Computed values

compound & symmetry & theory & calculated band gap E$_{g}$ [eV] \\
\hline
Lu2OSI2 & P21/m & HSE06 & 3.70 \\
Rb2TlSn3F9 & Amm2 & PBEsol & 3.47 \\
CaHCl & P$\bar{6}$m2, no. 187 & GW (G0W0@r2SCAN) & 6.21 \\
YCd$_{2}$InS$_{4}$ & R$\bar{3}$m, no. 166 & HSE06 & 1.74 \\
CaLa$_{3}$ON$_{3}$ & R3m, no. 160 & GW (G0W0@r2SCAN) & 2.13 \\
TlI3 & C2/m & HSE06 & 1.45 \\
SrCaTe2O6 & P-1 & DD-r2SCANH with spin-orbit coupling & 4.96 \\
LiBaCl$_{3}$ & R$\bar{3}$c, no. 167 & HSE06 & 6.31 \\